Simulation summary

compound & symmetry & method & remark & result \\
\hline
SnHfS4 & P3m1 & PBEsol on HSE06 bands + spin-orbit coupling & doubtful & μh,c (300 K) 12.21 cm2/V·s; 300 K hole mobility in the direction normal to the strained plane 12.21 cm2/V·s \\
B2PAs & P-4m2 & PBEsol on HSE06 bands + spin-orbit coupling & doubtful & μh,c (300 K) 2605 cm2/V·s; μh along the stress axis at 300 K 2301 cm2/V·s; average hole mobility perpendicular to the stress at 300 K 2453 cm2/V·s \\